With PBEsol on r²SCAN+rVV10 geometries, we obtain for a vacuum-separated ZrO2 (111) slab containing 6 cation planes and constructed from the non-centrosymmetric orthorhombic structure (space group Pca2_1) (c-polarized, +P face with 1 extra OH⁻ and −P face with 1 extra H⁺, doped 2 La for Zr with 1 O vacancy per 46 Å² cell, dopants central) (remark: not checked against measurements; the doped film is only metastable) a La solution energy with hexagonal La2O3 as reactant and monoclinic ZrO2 as product of 0.272 eV per La.